## Pb2SbCl (R-3m)
r2SCAN+rVV10 results
net moment: 0.00 μB/atom

## Pt5AgP (P4/mmm)
r2SCAN results
density: 17.04 g/cm³
energy above competing phases: 22 meV/atom
cohesive energy: 5.17 eV/atom
states at Fermi level: 0.72 per eV per atom

## ThMo2SiC (Cmcm)
r2SCAN results
net moment: 0.00 μB/atom

## DyGa3 (Pm-3m)
r2SCAN results
mean linear thermal expansion at 300 K in the full quasi-harmonic approximation by r2SCAN: 20.3 10⁻⁶/K
share of the positive part of the expansion at 300 K that modes with a negative Grüneisen parameter cancel, by r2SCAN: 0.0 %